| Crystal | Symmetry | Case | Theory | Result |
|---|---|---|---|---|
| Ti₃MgC | Pm3̄m | - | GAM | electronic density of states near the Fermi level (within about 0.2 eV) 0.609 states/eV per atom; isotropic shear modulus μ (Hill approximation) 100.1 GPa; E_Hill 239.4 GPa; C11 276.6 GPa; C12 58.05 GPa; C44 94.46 GPa |
| SrLa2CSn | P4/mmm | - | HSE06 | electronic density of states near the Fermi level (within about 0.4 eV) 0.190 states/eV per atom; highest zone-center phonon frequency of the computed cell 428.5 cm⁻¹ |
| W₂MoSiC₄ | P3m1 | - | HSE06 | average volume per atom 12 Å3/atom |
| Sc₂HfO₅ | C2/c | in the Lu₂HfO₅ lattice | GGA-PBEsol | calculated VBM–CBM gap 3.8 eV |